Formula & Symmetry & System & Method & Remark & Highest Γ-point phonon frequency [1/cm] \\
\hline
Ti$_{5}$C$_{2}$N$_{3}$ & R$\bar{3}$m & - & PET-MAD-S 1.6 (machine-learned potential) & without LO-TO splitting & 638 \\
Lu2TaNbO8 & P2 & - & MACE-MPA-0+D3(BJ) (machine-learned potential) & without LO-TO splitting & 785 \\
natisite-type Li$_{2}$TiSiO$_{5}$ & - & -0.75% equibiaxial strain in (001) & DFT-PBEsol & without LO-TO splitting & 998 \\
Al$_{3}$As$_{2}$Sb & Imm2 & -1% uniaxial strain parallel to [010] & DFT-PBEsol & without LO-TO splitting & 353 \\